DFT results

compound; system; functional; remark; Arrhenius activation energy E_a,des for desorption of the intact molecule, T = 250 °C [eV]; log10 k_des (k_des in s⁻¹) for desorption of the intact molecule at 150 °C; log10 k_des (k_des in s⁻¹) for desorption of the intact molecule at 250 °C; log10 k_des (k_des in s⁻¹) for desorption of the intact molecule at 350 °C
methylated a-SiO2 representing SiOCH, with surface densities of 2.8 nm⁻² for Si-CH3 and 1.4 nm⁻² for OH; "HfCl4 adsorbed on a full inhibitor layer of bis(dimethylamino)dimethylsilane (bound by SiMe2(NMe2)2 + H* → SiC4H12N* + C2H7N; 0.7 per nm²), in-plane cell area 1.45 nm²"; transition-state theory on HSE06-D3(BJ)//r2SCAN+rVV10; "not checked against measurements; one patch of a glass that a learned potential made; the slab may have a lower form; with estimated vibrations"; 0.57; 9.7; 11.0; 11.9